First-principles data

## amorphous InGaZnO4 of low density (5.24 g/cm³), O atom (neighbours Ga at 1.88 Å (which has 4 O), Ga at 1.92 Å (5 O), In at 2.11 Å (4 O); 3.41 Å from the defect) at an O vacancy (charge 0; the missing O was bonded to 2 In and 2 Zn; nearest metals In at 1.8 Å, In at 2.2 Å, Zn at 2.5 Å and Zn at 2.6 Å), 1 eV broadening, energy scale calibrated to ZnO's measured peak
r2SCAN with a full core hole results
remark: not checked against measurements; a learned potential made the glass
cross section at the 1st of 5 maxima in the O K-edge NEXAFS spectrum: 1.04 Mb
cross section at the 2nd of 5 maxima in the O K-edge NEXAFS: 1.03 Mb
O K-edge NEXAFS cross section at the 3rd of 5 maxima: 0.65 Mb
σ_abs at the 4th of 5 O K-edge maxima: 0.45 Mb
σ_abs at the 5th of 5 O K-edge maxima: 0.41 Mb

## amorphous In-Ga-Zn oxide (In:Ga:Zn = 2:1:2), O atom (neighbours Ga at 1.84 Å (which has 5 O), Ga at 1.85 Å (4 O), Zn at 2.12 Å (5 O), Zn at 2.29 Å (5 O)), defect-free, quenched sample 4, 1 eV broadening, energy scale calibrated to ZnO's measured peak
r2SCAN with half a core hole results
remark: not checked against measurements; a learned potential made the glass
cross section at the 1st of 2 maxima in the O K-edge NEXAFS spectrum: 1.32 Mb
cross section at the 2nd of 2 maxima in the O K-edge NEXAFS: 1.27 Mb

## amorphous indium zinc oxide with an atomic In:Zn ratio of 1:3, O atom (neighbours Zn at 1.89 Å (which has 4 O), Zn at 1.94 Å (4 O), Zn at 1.98 Å (4 O), Zn at 2.08 Å (4 O)), defect-free, quenched sample 2, 1 eV broadening, energy scale calibrated to ZnO's measured peak
LAK with a full core hole on r2SCAN geometries results
remark: not checked against measurements; a learned potential made the glass
cross section at the 1st of 3 maxima in the O K-edge NEXAFS spectrum: 1.13 Mb
cross section at the 2nd of 3 maxima in the O K-edge NEXAFS: 0.96 Mb
O K-edge NEXAFS cross section at the 3rd of 3 maxima: 0.47 Mb

## amorphous phase of In-Ga-Zn-O with 10:1:1 cation stoichiometry, O atom (neighbours In at 2.10 Å (which has 6 O), In at 2.17 Å (7 O), In at 2.26 Å (6 O), In at 2.58 Å (6 O)), defect-free, quenched sample 2, 1 eV broadening, energy scale calibrated to ZnO's measured peak
r2SCAN with half a core hole results
remark: not checked against measurements; a learned potential made the glass
cross section at the 1st of 2 maxima in the O K-edge NEXAFS spectrum: 1.36 Mb
cross section at the 2nd of 2 maxima in the O K-edge NEXAFS: 0.89 Mb